When tetragonal SnAl2Ti5 (I4/mmm) is calculated with DFT (PBEsol), the volume is 16.6 Å^3/atom. We ran HSE06 hybrid DFT on monoclinic MgCaF4 (C2/c) and found that its calculated Eg^dir is 9.33 eV. We ran r2SCAN meta-GGA on the (21-30) face of ε-tantalum nitride (P-62m) and found that its surface formation energy is 3.07 J/m^2. When a sulfur interstitial in orthorhombic AlY3O6 (Cmc2_1) is calculated with the study of a defect (r2SCAN, against HSE06's band edges), the energy of formation of the defect with the Fermi energy at the gap centre, in the growth limit that favours it is 4.00 eV and the midgap interstitial formation energy E_form relative to the elemental phase is 3.54 eV.